DFT results

With DFT-PBE, we obtain for Br5CoCs3 (I4/mcm) a largest local magnetic moment (spin contribution) of 2.373 μB.

Calculations on rutile O2V (P42/mnm) (ferromagnetically ordered) with DFT-HSE06 yield a largest local magnetic moment (spin contribution) of 1.026 μB.